DFT results

Within HSE06, the (100) surface of Cd2Zn3S4Se [I-4m2] (3.9 Å film) is found to have a computed Eg of 3.28 eV.
A (001)-oriented film of WNiSi (approximately 10 Å thick, indexed in the ordered unit cell, with Mo on the outermost W sites) was studied in HSEsol, where its computed Eg equals 0.00 eV.
The (010) surface of AuAg4In [Cmmm] (12.5 Å film) was studied in HSE06, where its computed Eg equals 0.00 eV.
A (11-20) slab of SrZrPI [No. 160] (4.0 Å thick) was studied in HSE06, where its computed Eg equals 0.28 eV.
Experiment gives Si0.5Ge0.5 (alloy, amorphous) an optical gap of 1.43 eV (film, hydrogenated a-Si,Ge:H, about 50 at.% Ge, magnetron sputtered, Tauc plot). Within GW (G0W0@r2SCAN), a (010) slab of SiGe [No. 69] (H-capped slab of thickness 14.3 Å) is found to have a computed Eg of 1.28 eV.
A (11-20) slab of BaLa2Co [No. 160] (4.1 Å thick) was studied in HSEsol, where its computed Eg equals 0.00 eV.
Within mBEEF, a (001) slab of TiNiAl2 [No. 63] (15.6 Å thick) is found to have a computed Eg of 0.00 eV.
Within PBEsol, a (100) slab of La2Ni3Si2 [No. 12] (9.5 Å thick) is found to have a computed Eg of 0.00 eV.
Within SOGGA11, BeSiAs2 [Pmn21] (remark: doubtful: the gap is so narrow that the bands may be crossed or inverted) is found to have a computed Eg of 0.04 eV.
Within HSE06, MoW7N8 [No. 44] is found to have a computed Eg of 0.00 eV.
BiPTe [No. 62] was studied in HSE06, where its computed Eg equals 0.00 eV.
A (110) slab of MnGaSi [No. 139] (8.3 Å thick) was studied in HSE06, where its computed Eg equals 0.00 eV.